Task: estimate the r2SCAN result for a (010) surface slab of Zr3RuW2Si3 (~12 Å thick ({10-10} of the parent hexagonal lattice), outermost Si replaced by Pt).
Answer: work function 4.16 eV

Q: What does LDA give for PbSnSSe [R3m, rhombohedral]?
A: The calculated gap between filled and empty levels is 0.092 eV.

Q: What does PBE give for ordered Hf0.5Ti0.5C [P4/mmm, tetragonal] (remark: doubtful: it includes the strain energy of another functional's geometry)?
A: The energy of formation is -0.93 eV per atom.

Task: estimate the r2SCAN+rVV10 result for the P_S defect (6-fold site) in CsFeS2 [Imm2, orthorhombic] (substitution level 1/16) (remark: doubtful: it includes the strain energy of another functional's geometry).
Answer: substitution energy 2.39 eV

Q: What does PBEsol give for Ge substituting for In (site 3 of 3) in PtHgIn [P3m1] (1 in 12)?
A: The substitution energy is 0.32 eV.

Task: estimate the PBE+D3(BJ) result for a sheet of Sb2Te3 [Pnma] (2 layers).
Answer: ionization potential 4.61 eV

Task: estimate the PET-MAD-S 1.6 (machine-learned potential) result for the (001) surface of Zr [Fm-3m] (9.1 Å film).
Answer: surface energy 1.57 J/m²
As measured, Zr (α (hcp), P63/mmc) has a mean surface energy of 1.9 J/m².

Q: What does PBE+D3(BJ) give for the Ta_Zr defect in ZrMoS4 [R3m, rhombohedral] (substitution level 1/4)?
A: The substitution energy is 0.76 eV.

Task: estimate the PBEsol result for the S_Cl defect in a sheet of ZrCl (with 12.5% sulfur).
Answer: height between the outermost atoms 5.824 Å, mean distance from the doped site to its 3 nearest neighbours 2.517 Å and change in area per atom 0.780 %

Q: What does PBE give for the Si_Ga defect (site 1 of 2) in In2GaAs3 [P3m1, trigonal] (substitution level 1/6)?
A: The lattice constant a is 4.274 Å, the lattice constant c is 20.97 Å, the mean distance from the doped site to its 4 nearest neighbours is 2.460 Å and the change in volume per atom is 0.083 %.

Q: What does PBE give for MoSiO4 [Cmmm] (remark: without LO-TO splitting)?
A: The top optical phonon is 851 cm⁻¹.

Task: estimate the rev-vdW-DF2 result for the C_N defect in BN [Fmm2, orthorhombic] (1-in-12 doping, with +0.75% equibiaxial strain parallel to (010)).
Answer: substitution energy 4.27 eV

Q: What does PBEsol give for the neutral v_Zn defect in ordered Cd0.5Zn0.5Te [P-4m2, tetragonal] (32 atoms per supercell, pure elements as reference)?
A: The defect formation energy is 2.29 eV.

Task: estimate the PBE result for the (100) surface of Rb2SiBrI5 [I4mm] (15.8 Å film).
Answer: ionization potential 5.39 eV

Task: estimate the PET-OMat-S+D3(BJ) (machine-learned potential) result for Hf2Sn2S3Se5 [Cm, monoclinic].
Answer: energy of formation -0.95 eV per atom

Q: What does PBE give for ScTe2Sb3Se(11-20) [R3m, rhombohedral] (8.3 Å thick film)?
A: The surface energy is -0.14 J/m².

Task: estimate the PBE result for Ga2Al3AsSb4 [Imm2, orthorhombic].
Answer: calculated band gap 0.43 eV

Q: What does PBEsol give for ZnSiN2(11-20) [R-3m, rhombohedral] (7.1 Å thick film)?
A: The calculated band gap is 0.27 eV.

Q: What does LDA give for the neutral v_O defect (site 1 of 4) in orthorhombic LiTiPO5 (32 atoms per supercell)?
A: The largest shift of a host atom is 0.227 Å.

Q: What does HSEsol give for a 2D sheet of BiSbS3 [C2/m, monoclinic] (2-layer slab)?
A: The ionization potential is 6.23 eV.

Task: estimate the PBEsol result for ZrBeSi [P63/mmc, hexagonal].
Answer: lattice constant a 3.715 Å and lattice constant c 7.158 Å
In the lab, it shows a = 3.722, c = 7.232 Å (B8_2).

Q: What does PBEsol give for SnSi3Ge4 [R3m] (remark: doubtful)?
A: The density of states within about 0.4 eV of the Fermi level is 0.087 states/eV per atom.

Task: estimate the PBEsol result for Cs4H4Se3SO16 [P1, triclinic].
Answer: mean electron mass 0.75 electron masses

Q: What does PBEsol give for Ba2CaB2O6(100) [C2/m, monoclinic] (4.2 Å thick film)?
A: The calculated smallest direct gap is 2.285 eV.